DFT results

Q: What does optB88-vdW//rev-vdW-DF2 give for the reaction CHNHC* → CNHC* + H* on Ni(111) (remark: not checked against measurements)?
A: The reaction energy with each species adsorbed separately is 0.25 eV.

Q: What does r²SCAN+rVV10//rev-vdW-DF2 give for the reaction Ru(C2H5)Cl(CO)3* → Ru(C2H4)Cl(CO)3* + H* on Al-terminated RuAl(100) (remark: this method puts whole depositions too far uphill)?
A: The reaction energy with each species adsorbed separately is 0.58 eV.

Q: What does rev-vdW-DF2 give for dissociation of adsorbed CH2N into CH2* and N* on Si-terminated C54 TiSi2(111) (remark: not checked against measurements)?
A: The reaction energy with each species adsorbed separately is -0.67 eV.

Q: What does r²SCAN+rVV10 give for the etch step *ZrF2 + HF(g) → *ZrF2-F + H (on 1 O) (HF splitting its H-F bond) on fluorinated monoclinic ZrO2(001), with 7.5 bridging F per nm² (1.07 nm² surface cell) (remark: not checked against measurements)?
A: The product energy with respect to the separated reactants is -1.52 eV.

Task: estimate the rev-vdW-DF2//r²SCAN+rVV10 result for the reaction [C4H9O3P]H* + Hf(NMe2)4 → [C4H9O3P]Hf(NMe2)3* + HNMe2 (Hf(NMe2)4 = tetrakis(dimethylamido)hafnium) at a full inhibitor layer of butylphosphonic acid (bound by BuPO3H2 + OH* → PC4H10O3* + H2O; 3.4 per nm²), less one molecule per cell, on amorphous SiO2 surface bearing 4.1 OH groups per nm² (1.45 nm² supercell) (remark: not checked against measurements; a chelated product may be lower; one patch of a glass that a learned potential made; the slab has a lower form).
Answer: energy change of reaction from isolated reactants to adsorbed products -2.69 eV and overall reaction energy, separated reactants to separated products -1.88 eV

Task: estimate the rev-vdW-DF2 result for Mo(NH)Br* dissociation to MoNBr* and H* on the Mo/N termination of β-Mo2N(001) (remark: this method puts whole depositions too far uphill).
Answer: reaction energy with each species adsorbed separately -0.01 eV

Task: estimate the optB88-vdW//rev-vdW-DF2 result for the reaction NiCl2* + H* → NiCl* + HCl* on Al/Ni-terminated NiAl(110) (remark: this method puts whole depositions too far uphill).
Answer: reaction energy with each species adsorbed separately 1.21 eV

Task: estimate the RPBE//rev-vdW-DF2 result for the reaction MoO(OH)* + H* → MoO* + H2O* on the Mo(110) surface (remark: this method puts whole depositions too far uphill).
Answer: reaction energy with each species adsorbed separately 1.44 eV